Computed values

* homogeneous gas-phase silylation step RhCl3 + Si2Cl6 → Rh(SiCl3)Cl2 + SiCl4: ωB97X-D3(BJ) (remark: a ground state's spin is unsure) length of the new rhodium–silicon bond in the first reaction product 2.22 Å, Mayer bond order of the new Rh-Si bond in the first product 1.08, Hirshfeld charge of Rh in the first product 0.35 e
* a-In-Zn-O (cation ratio In:Zn = 1:1), O atom (bonded to 2 In and 2 Zn at 1.94 to 2.30 Å), defect-free, melt-quenched sample 6: r²SCAN with semicore states (remark: such values missed their lab check; a learned potential made the glass) electric quadrupole coupling constant C_Q of the O-17 nucleus 1.58 MHz
* amorphous SnO2, one triplet O2 molecule, at one cell's bottleneck, in a ring of 5 Sn and 5 O atoms, centred 1.66 Å from the nearest atom of the undisturbed glass, closest contact O to O 2.20 Å: rev-vdW-DF2 on r²SCAN+rVV10 geometries (remark: not checked against measurements; a learned potential made the glass; bonds of the glass change; the search can miss sites where the gas takes an electron or reacts; one of the path's saddles is unconfirmed, so the barrier may be too low) energy barrier for permeation from the gas phase to the highest saddle point on the most favourable path through the glass 3.74 eV, diffusion activation energy E_D (maximum along the most favourable pathway through the glass, measured from the most stable site) 3.73 eV
* ordered Hf0.5Zr0.5O2 (Pc), Sr(Hf)–V(O) complex, polar orthorhombic phase, Hf and Zr in alternate (001) planes, charge +1, spin 1/2, on the O site with 2 Hf and 1 Zr at a mean 2.11 Å, about C1 symmetry, nucleus: Hf with 8 O at 2.05 to 2.83 Å, 2.83 Å from the atom with the most spin: HSE06 (remark: this charge is never the stable one) site spin magnetisation (Voronoi-cell integration) -0.008 electrons, PAW-sphere p spin population of the atom -0.001 electrons, d-orbital spin population in the atom's PAW sphere -0.007 electrons
* fluorinated α-Al2O3(0001), θ(F) = 15.3 nm⁻², reaction Al(NH2)2* + F* → Al vacancy + AlF(NH2)2(g) at a top Al atom (originally bonded to 3 O and 3 F), 1.37 nm² slab cell: HSE06-D3(BJ)//r²SCAN+rVV10 (remark: not checked against measurements; a state may be metastable) energy change on desorption of the etch product 4.94 eV
* wurtzite AlN (P63mc), Be(Al)–V(N) complex, net charge +1, electron spin 1/2, roughly Cs local symmetry: r²SCAN on HSE06 geometries N↑ − N↓ summed over all Al atoms 0.67 electrons, N↑ − N↓ summed over all Be atoms 0.05 electrons, N↑ − N↓ summed over all N atoms 0.29 electrons
* a-In-Ga-O (cation ratio In:Ga = 2:1), Ga atom (bonded to 5 O; 3.50 Å from the defect) at interstitial H (charge +1; as a hydroxyl; nearest metals In at 2.3 Å, In at 2.6 Å, In at 2.7 Å, In at 2.7 Å and Ga at 3.0 Å): HSE06 on r²SCAN geometries (remark: such values missed their lab check; a learned potential made the glass) C_Q(⁷¹Ga) 9.2 MHz
* clean Ir(111), band of the rock of CH3 bonded to C (mixed with the wag of CH2 bonded to C and Ir; the 2nd highest in wavenumber of 3 such; 2 modes per cell) at the reacting site after the step ZnEt* → Zn* + Et* (earlier: ZnEt2 dissociates at its bond to Et), 1.0 nm² per periodic cell: rev-vdW-DF2 (remark: such values missed their lab check in r2SCAN+rVV10; the product may have lower forms) intensity-weighted mean harmonic frequency 925 1/cm